Simulation summary

Calculations on an O atom (bonded to 2 In and 1 Ga; 3.69 Å from the defect) at an O vacancy holding two H (charge +2; as one H on metal and a hydroxyl; the missing O was bonded to 2 In and 1 Ga; nearest metals Ga at 1.8 Å, In at 2.4 Å, Zn at 2.9 Å, In at 3.0 Å and In at 3.7 Å) in a-InGaZnO$_{4}$ (cooling rate 270 K/ps) with LAK on r2SCAN geometries (remark: such values missed their lab check; a learned potential made the glass) yield a ¹⁷O quadrupole coupling C_Q (eQV_zz/h) of 5.17 MHz.